Calculated properties

- a-InGaZnO4 (cooling rate 270 K/ps), O atom (neighbours Ga at 1.84 Å (which has 4 O), Zn at 1.96 Å (4 O), In at 2.15 Å (4 O); 2.68 Å from the defect) at an O vacancy (charge +1; the missing O was bonded to 2 In and 1 Ga; nearest metals In at 1.1 Å, In at 2.4 Å, Ga at 2.9 Å, Ga at 3.3 Å and Zn at 3.7 Å): r²SCAN (remark: not checked against measurements; a learned potential made the glass; the structure isn't a minimum in HSE06; this form is never the stable one in HSE06) ¹⁷O isotropic hyperfine coupling constant -78.0 MHz, principal ¹⁷O hyperfine coupling constant of smallest magnitude -66.0 MHz, intermediate-magnitude ¹⁷O A-tensor principal component -66.0 MHz, ¹⁷O HFC tensor principal value of greatest magnitude -103 MHz
- amorphous In-Ga-Zn-O (In:Ga:Zn = 1:3:2), O atom (neighbours Ga at 1.86 Å (which has 4 O), Zn at 1.94 Å (4 O), Zn at 1.94 Å (4 O), In at 2.40 Å (4 O); 3.21 Å from the defect) at an O vacancy holding one H (charge 0; as H on metal; the missing O was bonded to 2 In and 1 Ga; nearest metals In at 1.7 Å, In at 2.0 Å, Ga at 2.2 Å, Zn at 3.4 Å and Zn at 3.5 Å): r²SCAN (remark: not checked against measurements; a learned potential made the glass; this form is never the stable one in HSE06) ¹⁷O isotropic hyperfine coupling constant -63.8 MHz, principal ¹⁷O hyperfine coupling constant of smallest magnitude -52.8 MHz, intermediate-magnitude ¹⁷O A-tensor principal component -53.0 MHz, ¹⁷O HFC tensor principal value of greatest magnitude -85.4 MHz
- amorphous Ga-Zn mixed oxide with a molar Ga-to-Zn ratio of 5:1, O atom (neighbours Ga at 1.81 Å (which has 3 O), Ga at 2.01 Å (5 O), Ga at 2.11 Å (5 O); 3.0 Å from the defect) at an O vacancy holding one H (charge 0; as H on metal; the missing O was bonded to 3 Ga; nearest metals Ga at 1.3 Å, Ga at 1.7 Å, Ga at 2.8 Å, Ga at 3.3 Å and Ga at 3.5 Å): HSE06 on r²SCAN geometries (remark: not checked against measurements; a learned potential made the glass; this form is never the stable one in HSE06) ¹⁷O isotropic hyperfine coupling constant -30.7 MHz, principal ¹⁷O hyperfine coupling constant of smallest magnitude -20.6 MHz, intermediate-magnitude ¹⁷O A-tensor principal component -21.4 MHz, ¹⁷O HFC tensor principal value of greatest magnitude -50.0 MHz